{"formula": "aqueous oxidation of the Si-Si bond of SiF-Si at a corner of a ten-atom cage cut from silicon and capped with H, as on a (111) face (a cluster model of silicon) by peracetic acid with HF", "case": "microsolvated by 3 additional waters, 1 M etchant with its components preassociated, oxidation via a stepwise route", "xc": "B3LYP-D4/C-PCM", "remark": "this method missed its lab check", "Gibbs energy rise at 25 °C (between the two points that set ωB97M-V's barrier) [kJ/mol]": 79.7}